Computed values

According to r2SCAN+U+rVV10, MoLiFr₂I₆ (Fm3̄m) has an average net Bader charge per Fr atom of 0.84 e, an average net Bader charge per Li atom of 0.92 e, an average net Bader charge per Mo atom of 1.29 e and an average net Bader charge per I atom of -0.65 e.

According to DFT (r2SCAN), Co₁₀Mn₄CrSi₅ (R3̄m) has a net magnetization of 1.28 T and a P(EF) of 100 %.